With r2SCAN+rVV10, we obtain for TlSb₃S₅ (111̄) (P2₁/c, #14) a surface energy per unit area of 0.26 J m-2.